Calculations on cesium rubidium silver arsenide (CsRb2Ag3As2) (#166) (-3% biaxial strain in the (0001) plane) with TASK yield a harmonic mean of the directional hole effective masses of 0.717 m_0. Calculations on Pb2GeCl6 (#166) with rVV10 yield a harmonic mean of the directional hole effective masses of 1.810 m_0, a polycrystalline shear modulus in the Voigt-Reuss-Hill approximation of 8.76 GPa, an isotropic Young's modulus in the Voigt–Reuss–Hill (VRH) scheme of 23.03 GPa, a stiffness matrix element C11 of 41.14 GPa and a stiffness matrix element C12 of 16.07 GPa. Calculations on rubidium potassium copper phosphide (RbK2Cu3P2) (#166) (+2.25% uniaxial strain along [11-20]) with HSE06 (remark: doubtful) yield a harmonic mean of the directional hole effective masses of 0.871 m_0. Calculations on ordered K0.5Na0.5Sr0.5Ca0.5Cl3 (#146) with r²SCAN (remark: doubtful) yield a harmonic mean of the directional hole effective masses of 1.661 m_0.